LAK on r2SCAN geometries gives a Zn atom (bonded to 4 O; 3.62 Å from the defect) at an O vacancy (charge 0; the missing O was bonded to 1 Ga and 2 Zn; nearest metals Ga at 1.6 Å, Zn at 1.6 Å, Zn at 1.7 Å, Zn at 3.2 Å and Ga at 3.3 Å) in a-Ga-Zn-O (cation ratio Ga:Zn = 1:5) (remark: such values missed their lab check; a learned potential made the glass) a ⁶⁷Zn quadrupolar coupling constant C_Q of 23.6 MHz.

transition-state theory on optB88-vdW//r2SCAN+rVV10 gives the reaction RuO4 → RuO3* + O* at a full inhibitor layer of aniline (bound by aniline → C6H6N* + ½ H2; 5.4 per nm²), less one molecule per cell, on clean Cu(111) surface (lateral cell area 1.48 nm², under 10 Pa of gas) (remark: not checked against measurements; from a constrained structure, not a true saddle; the adsorbed precursor is ionized, so this holds only at about one per cell; the rate leaves out the wait in a deeper state, so may be far too fast; the top may be a constrained point on the way into the layer; with estimated vibrations) a log10 of the net turnover frequency in s⁻¹ at 150 °C, neglecting competing reactions of -5.5, a log10 of the net turnover frequency in s⁻¹ at 250 °C, neglecting competing reactions of -4.4 and a log10 of the net turnover frequency in s⁻¹ at 350 °C, neglecting competing reactions of -3.5.

r2SCAN+rVV10//rev-vdW-DF2 gives isomerization of cyclic CCHCHCHCH(ads) to CHCHCHCHC(ads) over Al/Ir-terminated IrAl (110) (remark: the same calculation in rev-vdW-DF2 missed its lab check) a forward activation barrier from the adsorbed reactant of 0.77 eV.

r2SCAN+rVV10 predicts that Mo_Sn in romarchite (SnO) has a Bader charge of the Mo atom in charge state +1 of 1.63 e and a Bader charge of the Mo atom in charge state 0 of 1.33 e.

HSE06 on r2SCAN geometries predicts that a Ga atom (bonded to 6 O at 1.91 to 2.25 Å) in glassy Ga2O3 (pristine, quenched model 2) (remark: such values missed their lab check; a learned potential made the glass) has a ⁷¹Ga quadrupolar coupling constant C_Q of 17.6 MHz.

HSE06-D3(BJ)//r2SCAN+rVV10 gives the reaction 2 As (top layer) → As2(g) + a dimer vacancy (desorption of a group V dimer) at the two atoms of one dimer (bare As and bare As) on clean Ge(001)-2×1 (2.56 nm² cell) (remark: not checked against measurements; no saddle was found) a forward reaction barrier, Ea,fwd of 5.03 eV.

PBE0-D3(BJ)/SMD//B3LYP-D4 predicts that the conversion of SiHF2(SiH3) and H2O2 to H2O and SiF2(OH)(SiH3) in an aqueous medium (undissociated solutes at 1 mol L⁻¹ in pure water, no explicit solvent molecules) (remark: checked against only a few measurements) has a ΔG_rxn at 25 °C of -448.0 kJ mol⁻¹.

r2SCAN+rVV10 predicts that the reaction O-H* + HfCp(OMe)3 → O-Hf(OMe)3* + CpH (HfCp(OMe)3 = (cyclopentadienyl)trimethoxohafnium) on amorphous TiO2 surface with an OH density of 4.1 nm⁻² (lateral cell area: 1.46 nm²) (remark: one patch of a glass that a learned potential made) has a dTS(H–C) of the bond formed in the reaction of 1.32 Å, a dTS(Hf–O) of the bond formed in the reaction of 2.13 Å, a dTS(O–H) of the bond cleaved in the reaction of 1.32 Å and a lower limit of the transition-state imaginary frequency of 936 cm⁻¹.

r2SCAN meta-GGA gives H_i in ferroelectric orthorhombic HfO2 (ground-state structure at each charge state q) (remark: not checked against measurements) a lowest eigenvalue of the elastic dipole tensor in charge state +1, with the Fermi level at the VBM (positive for lattice expansion) of -1.8 eV, an elastic dipole tensor, middle principal component, q = +1, EF at VBM, positive if the defect expands the lattice of 3.5 eV and a largest principal elastic dipole component, q = +1, Fermi level referenced to and set at the VBM (positive sign for lattice dilation) of 5.1 eV.

transition-state theory on r2SCAN+rVV10 (no better than guessing on published processes) gives the initial uptake of tricarbonyl(trimethylenemethane)ruthenium after the inhibitor 3-hexyne (100 Pa; a full layer wherever it stays) on pair of bare Co(0001) and, as its reference, amorphous SiO2 with 4.1 OH/nm² (partial pressure of the precursor: 10 Pa) (remark: this method missed its lab check on sticking probabilities; first steps on ideal surfaces, not a film's selectivity; one patch of a glass that a learned potential made; the reference surface relaxed to a lower form; the slab has a lower form; this approach missed its lab check on selectivity; uptake on Co(0001) is rough) a log10 of the uptake selectivity for Co(0001) over SiO2 (ratio of rates) at 150 °C of -21.0.

r2SCAN meta-GGA gives layered hexagonal Al0.67Sc0.33N doped with 16.7 cat% Ga, held flat (in-plane lattice fixed to that of wurtzite (0001) at -1% biaxial strain, one Al24Sc16Ga8N48 special quasirandom structure) (remark: not checked against measurements) a unit-cell edge length a of 3.240 Å and a unit-cell parameter c of 4.660 Å.

r2SCAN+rVV10 gives a surface Si atom (bonded to 4 Ni and Si, and to O of the adsorbate; 0.1 Å above the adsorbate-free surface's top heavy atom; one of 2 alike) beside intact adsorbed Mo(CO)6 on clean (010)-oriented NiSi surface (Pnma convention, b shorter than a and c) (coverage 0.89 × 10¹⁴ cm⁻²) (remark: the thin slab distorts; the surface is metastable, as it has a lower form; at best metastable, as a reacted form is lower; a bond of the surface opens) a shortest Si–Ni bond of 2.27 Å, a Si-Ni bond length (max) of 2.43 Å, a bond length d(Si-Si) of 2.56 Å and a d(Si–O_ads) of 1.71 Å.